First-principles data

crystal, case, functional, remark, result
rutile TiO₂(110) slab chlorinated to 2.6 terminal Cl and 2.6 bridging Cl per square nanometer, "etch step *TiCl2 + *O + HF(g) + H2O(g) → *TiCl2-F + *O-H + H2O(g) (HF splitting its H-F bond over TiCl2 and O, with H2O as the proton's relay), at a site where one Ti atom starts bonded to O at 1.83, O at 1.84, O at 1.96, O at 2.01, Cl at 2.47, Cl at 2.50 Å, 1.15 nm² cell", r2SCAN+rVV10, includes the strain of a crowded layer; sensitive to the slab's thickness, ΔZPE for co-adsorbing both reactant molecules prior to reaction 0.16 eV
α-cristobalite SiO₂(101) slab terminated by 4.9 single Si–OH groups per nm² of surface, "etch step (*NH)(*O)2SiF + HF(g) + NH3(g) → (*NH)(*O)SiF2 + *OH + NH3(g) (HF breaking the Si-O back bond, with NH3 as the proton's relay; NH in place of one of the site's O neighbours), 1.63 nm² cell", r2SCAN+rVV10, "a lower adsorbed state, with the proton already passed, may exist", ΔZPE for co-adsorption of both molecules prior to reaction 0.16 eV
β-Si₃N₄(101̄0) with NH₂ and NH coverages of 4.5 and 4.5 nm⁻², "etch step (*N)3Si(NH2) + HF(g) + HF(g) → (*N)2SiF(NH2) + *NH + HF(g) (HF breaking the Si-N back bond, with a second HF as the proton's relay), 1.32 nm² cell", r2SCAN+rVV10, "a lower adsorbed state, with the proton already passed, may exist; a proton is already shared or passed in the adsorbed state", ΔZPE for co-adsorption of both molecules prior to reaction 0.18 eV
amorphous InGaZnO₄ surface with an OH density of 6.9 nm⁻², "etch step *Ga + *OH + HF(g) + H2O(g) → *Ga-F + H2O(g) + H2O(g) (HF turning OH into H2O, with H2O as the proton's relay, with its F going to Ga), 1.16 nm² cell", r2SCAN+rVV10, "one patch of a glass that a learned potential made; the surface is metastable, as it has a lower form", ΔZPE for co-adsorbing both reactant molecules prior to reaction 0.17 eV; ZPE correction to the reaction energy (separated reactants → separated products) 0.00 eV